Calculated properties

## Ag2CdSiTeS3 in Cm, (110) surface, ending in half a plane of Cd over Te, from the bulk band edges
HSE06 hybrid DFT results
EA: 3.77 eV

## (10-10)-oriented Ba3MnSn2O9 surface in No. 164, outermost layer a half-occupied layer of O, subsurface BaMnO, from the bulk band edges
HSE06 hybrid DFT results
EA: 4.65 eV

## (10-10)-oriented wurtzite indium monophosphide surface in No. 186, outermost layer InP, subsurface InP, from the bulk band edges
HSE06 hybrid DFT results
EA: 4.05 eV
experiment: InP (cubic, F-43m): electron affinity 4.38 eV

## Ba2Al2S5 in C2/c, (010) surface, ending in S over 2 S, from the bulk band edges
HSE06 hybrid DFT results
EA: 2.11 eV

## (100)-oriented Ba2La2Se5 surface in No. 64, outermost layer Ba, subsurface 2 Se, from the bulk band edges
r2SCAN+rVV10 results
EA: 1.21 eV

## (10-1)-oriented SrAg2SnSe2S2 surface in No. 5, outermost layer SeS, subsurface Ag, from the bulk band edges
HSE06 hybrid DFT results
EA: 4.41 eV

## (110)-oriented Sr5As2OS surface in No. 123, outermost layer a half-occupied layer of Sr, subsurface Sr3As2OS, from the bulk band edges
r2SCAN+rVV10 results
EA: 0.97 eV

## Y2ScCrS6 in P21/c, (111) surface, ending in S over 3 S, from the bulk band edges
r2SCAN meta-GGA results
EA: 4.65 eV

## (0001)-oriented Sr2MgH6 surface in No. 164, outermost layer Sr, subsurface 3 H, from the bulk band edges
r2SCAN meta-GGA results
EA: 0.51 eV

## (21-34)-oriented Y6MoO12 surface in No. 148, outermost layer Y6MoO12, subsurface Y6MoO12, from the bulk band edges
r2SCAN meta-GGA results
EA: 3.02 eV

## (101)-oriented LaCuMnSe3 surface in No. 11, outermost layer Se, subsurface Mn, from the bulk band edges
HSE06 hybrid DFT results
EA: 4.35 eV

## (100)-oriented cristobalite silicon(IV) oxide surface in No. 92, outermost layer O, subsurface Si, from the bulk band edges
HSE06 hybrid DFT results
EA: 2.77 eV
experiment: SiO2 (phase not stated): electron affinity 0.9 eV